[r²SCAN] Nd3Ir (space group Pnma, no. 62) (remark: 4f moments left out; the magnetic order is undecided): largest atomic magnetic moment = 0.04 μ_B, μ_0M = 0.04 T, absolute spin polarisation at the Fermi level = 6 %
[r²SCAN] Sr2IrO5 (101) (space group Pnma, no. 62): surface energy γ = 0.70 J/m^2